Calculated properties

Compound & Symmetry & Case & Functional & Remark & Result \\
\hline
the reaction MoO2(C2H5)I* → MoO2(C2H4)I* + H* on Mo(110) & - & - & harmonic transition-state theory on r2SCAN+rVV10//rev-vdW-DF2 & the same calculation in rev-vdW-DF2 missed its lab check on barriers & log10 of the forward rate constant in s⁻¹ at 200 °C 8.2; log10 of the forward rate constant in s⁻¹ at 300 °C 9.0; log10 of the forward rate constant in s⁻¹ at 400 °C 9.5; lg(k$_{rev}$/s⁻¹) at 300 °C, site-normalised, unit coverages 2.2 \\
gas-phase dissociative ionization e⁻ + SnH2Ph → SnH2 + Ph⁺ + 2 e⁻ & - & - & B2GP-PLYP-D3(BJ)//ωB97X-D3(BJ) & not checked against measurements & minimum energy thermochemically required for the reaction at 0 K 10.39 eV \\
amorphous SiO2 with 4.1 OH per nm² & - & surface O atom (bonded to Si; accepting an H bond from N, accepting an H bond from O; 0.1 Å below the adsorbate-free surface's top heavy atom) beside reacted tBuNH2 (turned into C4H12N (with H from the slab, with no bond to the surface)), coverage 0.69 per nm² & r2SCAN ΔSCF on r2SCAN+rVV10 geometries & its lab check passed, but had no case like this; one small patch, and a learned potential made the glass; the surface is metastable, as it has a lower form; other products may be lower & oxygen 1s ionisation energy referred to the adsorbate-free surface's vacuum level after calibration against a single measured line 536.20 eV; binding energy offset of the oxygen 1s photoemission peak from the substrate's own peak -2.01 eV; O 1s BE shift from the substrate line (initial-state part only) -1.75 eV; final-state (screening) contribution to the O 1s binding energy shift from the substrate line -0.26 eV \\
reaction TiCpCl3* → Ti(cyclo[CCHCHCHCH])Cl3* + H* on Si-terminated C54-TiSi2(111) & - & - & harmonic transition-state theory on RPBE//rev-vdW-DF2 & - & lg(k$_{rev}$/s⁻¹) at 300 °C, site-normalised, unit coverages 3.2; log10 of the reactive sticking probability at 300 °C -18.7 \\
Ru(0001) slab, initially bare, with S surface coverage of 5.3 atoms per square nanometre & - & removal of one surface atom as Ru(g), in-plane supercell area: 0.76 nm2 & rev-vdW-DF2//r2SCAN+rVV10 & not checked against measurements; an upper bound & removal energy at the easiest site found, with any ligands taken from the surface 9.01 eV \\
corundum (Al$_{2}$O$_{3}$) & - & H interstitial defect (H$_\text{i}$), net magnetization 1 μB (q = 0), 0 μB (q = -1) & HSE06 & one charge is never the lowest (negative U) & charge-state transition level (0/1-) referenced to the VBM 4.90 eV; charge-state transition level (0/1-) under the CBM 3.21 eV \\
aqueous-phase scission of the germanium–silicon bond in Ge(SiH$_{3}$)(OH)$_{2}$-SiH$_{3}$ (a molecular model for SiGe) by the OH⁻ ion & - & 3 additional explicit water molecules, 1 M etchant, associative mechanism & ωB97M-V/SMD//B3LYP-D4 & this method missed its lab check & ΔE$_{el}$(separated reactants → product complex) -78.6 kJ/mol \\
amorphous In-Zn mixed oxide with a molar In-to-Zn ratio of 2:1 & - & In atom (bonded to 6 O at 2.07 to 2.56 Å), defect-free, melt-quenched sample 2 & LAK on r2SCAN geometries & such values missed their lab check, which had only other elements; a learned potential made the glass & ¹¹⁵In quadrupole coupling C_Q (eQV_zz/h) 275 MHz \\
aqueous cleavage of the Si-O bond of Si(OSi(OH)3)F2-OSi(OH)3 (a cluster model of SiO2) by OH⁻ & - & 3 additional explicit water molecules, 1 M etchant, associative mechanism & ωB97M-V/SMD//B3LYP-D4 & this method missed its lab check & ΔG‡ component at 25 °C from the electronic energy in vacuum 36.9 kJ/mol; implicit solvation term in ΔG‡ (25 °C) 16.4 kJ/mol; ZPE part of the Gibbs barrier (25 °C) -3.3 kJ/mol; thermal enthalpy term in the activation free energy at 25 °C -1.5 kJ/mol; -TΔS term in the Gibbs free energy barrier at 25 °C 2.7 kJ/mol \\
monoclinic HfO$_{2}$ & P2$_{1}$/c, no. 14 & F interstitial defect (F$_\text{i}$), spin magnetic moments of 2 and 1 μB in charge states +1 and 0, respectively, metastable in charge state 0 & r2SCAN & the same atoms are lower as another defect; one charge would lose its carrier to a band; this method missed its lab check & charge-state transition level (1+/0) referenced to the VBM -0.02 eV; charge-state transition level (1+/0) under the CBM 4.60 eV \\
AlMe2Cl adsorbed on Si(111), with one CH3 on each top Si atom & - & not dissociated, surface concentration 0.87E14 cm-2 & r2SCAN+rVV10 & - & shortest adsorbate-surface Al(ads)···C(surf) contact (non-bonded) 2.87 angstrom; maximum adsorption-induced Al–Cl bond length change 0.016 angstrom \\
borosilicate glass with four B to 15 Si (modelled as Si30B8O72) & - & reaction B-O + HF → B-F + H-O of one molecule with one B-O bond, at one 1.37 Å bond picked for a low transition state, with the attacked B bonded to 3 O, and the leaving O to 1 B and 1 Si at an angle of 125° to the bond & r2SCAN+rVV10 & this method missed its lab check on reaction energies; the glass is a bond-switching model; the attacked bond doesn't fully break & ΔG of reaction at 25 °C, 1 bar per gas 0.01 eV; ΔG of reaction at 400 °C, 1 bar per gas 0.57 eV; ΔG of reaction at 900 °C, 1 bar per gas 1.28 eV \\
the gas-phase reaction Fe(C4H6)(CO)3 → Fe(CO)3 + butadiene & - & C4H6: butadiene & CCSD(T)//PBE0-D3(BJ) & not checked against measurements; a large T1 diagnostic & BDE_298 316.6 kJ/mol \\
MFM capacitor at V = 0 (film: Pca21 Hf$_{0.5}$Zr$_{0.5}$O$_{2}$ (001), both electrodes: HfN (111) with Hf termination) & - & thickness: 8 cation planes, alloy: ordered, electrodes: HfN (B1) strained to the film, model: abrupt single-domain, P reference: cubic fluorite & r2SCAN+rVV10 & not checked against measurements; the electrode is strained by up to 5.3%; the film became distorted at an interface & polarisation perpendicular to the film for its central atomic structure at E = 0, relative to Fm-3m fluorite 49.6 μC/cm²; dielectric displacement at the film centre 48.7 μC/cm²; out-of-plane lattice strain in the center of the film relative to bulk under the same in-plane strain 0.2 % \\
the gas-phase dissociation GaMe2(OMe)⁺ → GaMe2⁺ + OCH3 & - & - & ωB97M-V//ωB97X-D3(BJ) & not checked against measurements & E$_{diss}$ at 0 K 1.10 eV \\
solid Si3NH9 (SMILES [SiH3]N([SiH3])[SiH3]) & - & molecular crystal, space group P-1, Z = 2 in the primitive cell & PBE0-D4//rev-vdW-DF2 & the same calculation in rev-vdW-DF2 missed its lab check on differences between like compounds & electronic energy change on sublimation (no vibrational terms) 61.4 kJ/mol; heat of sublimation at 298 K 56.1 kJ/mol; D4 term of the sublimation energy excluding zero-point and thermal effects 64.3 kJ/mol \\